crystal & space group & method & result & measured \\
\hline
hexagonal NaBaHg6 & P-6m2, No. 187 & r²SCAN & density 10.07 g/cm^3; cohesive energy of the solid 1.08 eV/atom; electronic density of states at the Fermi level N(EF) 0.42 per eV per atom & - \\
monoclinic In2Si2O7 & P21/c, No. 14 & r²SCAN & density 5.05 g/cm^3; energy above the convex hull of competing phases -21 meV/atom; cohesive energy of the solid 5.58 eV/atom & In2Si2O7 (C2/m): density = 5112 kg/m³, or 5.112 g/cm³ \\
orthorhombic Ni2CrS4 & Imma, No. 74 & r2SCAN+rVV10 & density 4.50 g/cm^3; energy above the convex hull of competing phases 20 meV/atom; cohesive energy of the solid 4.38 eV/atom; electronic density of states at the Fermi level N(EF) 0.36 per eV per atom & - \\
hexagonal Hf2Se & P63/mmc, No. 194 & r²SCAN & density 11.56 g/cm^3; energy above the convex hull of competing phases -43 meV/atom; cohesive energy of the solid 6.02 eV/atom; electronic density of states at the Fermi level N(EF) 0.35 per eV per atom & - \\
pyrochlore Y2Hf2O7 & Fd-3m & r²SCAN & density 7.51 g/cm^3; energy above the convex hull of competing phases 34 meV/atom; cohesive energy of the solid 7.55 eV/atom & - \\
tetragonal Mg2Ir5BeB2 & P4/mbm, No. 127 & r²SCAN & density 14.15 g/cm^3; energy above the convex hull of competing phases -40 meV/atom; cohesive energy of the solid 6.08 eV/atom; electronic density of states at the Fermi level N(EF) 0.35 per eV per atom & - \\
chalcopyrite CdSnP2 & I-42d, No. 122 & r2SCAN+rVV10 & density 4.82 g/cm^3; energy above the convex hull of competing phases -31 meV/atom; cohesive energy of the solid 3.14 eV/atom & density = 4.85 g/cm³ (chalcopyrite, 298 K, X-ray) \\
hexagonal InZr3N2 & P63/mmc, No. 194 & r²SCAN & density 7.39 g/cm^3; energy above the convex hull of competing phases 26 meV/atom; cohesive energy of the solid 6.28 eV/atom; electronic density of states at the Fermi level N(EF) 0.48 per eV per atom & - \\
monoclinic Be2Ge2AsP3 & C2, No. 5 & r²SCAN & density 3.81 g/cm^3; energy above the convex hull of competing phases 4 meV/atom; cohesive energy of the solid 3.86 eV/atom & - \\
CdZn4S5 & I-4 & r²SCAN & density 4.31 g/cm^3; energy above the convex hull of competing phases 7 meV/atom; cohesive energy of the solid 3.10 eV/atom & - \\
perovskite YScO3 & - & r²SCAN & density 4.93 g/cm^3; energy above the convex hull of competing phases 15 meV/atom; cohesive energy of the solid 7.19 eV/atom & density = 4.931 g/cm³ (perovskite, from unit-cell volume) \\
cubic Nb6FePt & Pm-3, No. 200 & r2SCAN+rVV10 & density 9.95 g/cm^3; energy above the convex hull of competing phases 22 meV/atom; cohesive energy of the solid 6.69 eV/atom; electronic density of states at the Fermi level N(EF) 0.70 per eV per atom & - \\
monoclinic Be2Pb2AsP3 & C2, No. 5 & r²SCAN & density 5.79 g/cm^3; energy above the convex hull of competing phases 175 meV/atom; cohesive energy of the solid 3.38 eV/atom & - \\
CdSc2O4 & Pnma & r²SCAN & density 5.00 g/cm^3; energy above the convex hull of competing phases 111 meV/atom; cohesive energy of the solid 5.93 eV/atom & - \\
trigonal AlSiCN & P3m1, No. 156 & r²SCAN & density 3.16 g/cm^3; energy above the convex hull of competing phases 503 meV/atom; cohesive energy of the solid 5.63 eV/atom & - \\
tetragonal MnCoNiSn & P4/nmm, No. 129 & r²SCAN & density 8.93 g/cm^3; energy above the convex hull of competing phases -18 meV/atom; cohesive energy of the solid 4.16 eV/atom; electronic density of states at the Fermi level N(EF) 0.33 per eV per atom & - \\
Ca2Au2Pb & P4/mbm & r²SCAN & density 9.09 g/cm^3; energy above the convex hull of competing phases -14 meV/atom; cohesive energy of the solid 3.53 eV/atom; electronic density of states at the Fermi level N(EF) 0.37 per eV per atom & - \\
cubic FeN & F-43m, No. 216 & r²SCAN & density 5.30 g/cm^3; energy above the convex hull of competing phases -106 meV/atom; cohesive energy of the solid 4.88 eV/atom & - \\
WC-type NbN & P-6m2, No. 187 & r²SCAN & density 8.17 g/cm^3; energy above the convex hull of competing phases 6 meV/atom; cohesive energy of the solid 6.94 eV/atom; electronic density of states at the Fermi level N(EF) 0.08 per eV per atom & NbN (B1 (NaCl), Fm-3m): density = 8.43 g/cm³; NbN (NaCl type, Fm-3m): cohesive energy = 7.49 eV per atom \\
tetragonal CsIr2Sb2 & I4/mmm, No. 139 & r2SCAN+rVV10 & density 9.26 g/cm^3; cohesive energy of the solid 4.68 eV/atom; electronic density of states at the Fermi level N(EF) 0.29 per eV per atom & - \\
orthorhombic Sr2PdSn6 & Cmce, No. 64 & r²SCAN & density 6.42 g/cm^3; energy above the convex hull of competing phases 9 meV/atom; cohesive energy of the solid 3.55 eV/atom; electronic density of states at the Fermi level N(EF) 0.30 per eV per atom & - \\
LaBi & Fm-3m & r2SCAN+rVV10 & density 7.94 g/cm^3; energy above the convex hull of competing phases -249 meV/atom; cohesive energy of the solid 4.69 eV/atom; electronic density of states at the Fermi level N(EF) 0.08 per eV per atom & - \\
monoclinic La2Sn2O7 & P21/c, No. 14 & r²SCAN & density 5.46 g/cm^3; energy above the convex hull of competing phases 223 meV/atom; cohesive energy of the solid 5.68 eV/atom & - \\
monoclinic Y4CoSe3 & P2/c, No. 13 & r²SCAN & density 5.59 g/cm^3; energy above the convex hull of competing phases 30 meV/atom; cohesive energy of the solid 5.15 eV/atom & - \\
cubic Cd4OS3 & P-43m, No. 215 & r²SCAN & density 5.12 g/cm^3; energy above the convex hull of competing phases 68 meV/atom; cohesive energy of the solid 2.85 eV/atom & - \\
orthorhombic Hf2Sn & Pnma, No. 62 & r²SCAN & density 12.25 g/cm^3; energy above the convex hull of competing phases 28 meV/atom; cohesive energy of the solid 5.69 eV/atom; electronic density of states at the Fermi level N(EF) 0.65 per eV per atom & - \\
Zr2Ge2SbTe & P4mm & r2SCAN+rVV10 & density 7.52 g/cm^3; energy above the convex hull of competing phases 14 meV/atom; cohesive energy of the solid 5.02 eV/atom; electronic density of states at the Fermi level N(EF) 0.28 per eV per atom & - \\
alpha-ThSi2-type LaSi2 & - & r²SCAN & density 4.94 g/cm^3; energy above the convex hull of competing phases -13 meV/atom; cohesive energy of the solid 5.13 eV/atom; electronic density of states at the Fermi level N(EF) 0.44 per eV per atom & density = 5.14 g/cm³ (X-ray) \\
orthorhombic Hf3Co2Zn3 & Cmcm, No. 63 & r²SCAN & density 11.06 g/cm^3; energy above the convex hull of competing phases 134 meV/atom; cohesive energy of the solid 4.31 eV/atom; electronic density of states at the Fermi level N(EF) 0.58 per eV per atom & - \\
hexagonal TiTe & P63/mmc, No. 194 & r²SCAN & density 6.29 g/cm^3; energy above the convex hull of competing phases 57 meV/atom; cohesive energy of the solid 4.24 eV/atom; electronic density of states at the Fermi level N(EF) 0.48 per eV per atom & - \\
cubic ordered InSb0.125As0.875 & F-43m, No. 216 & r2SCAN+rVV10 & density 5.62 g/cm^3; energy above the convex hull of competing phases 12 meV/atom; cohesive energy of the solid 3.17 eV/atom; electronic density of states at the Fermi level N(EF) 0.00 per eV per atom & - \\
CdGa4As4S & R3m & r2SCAN+rVV10 & density 5.23 g/cm^3; energy above the convex hull of competing phases 7 meV/atom; cohesive energy of the solid 3.38 eV/atom & - \\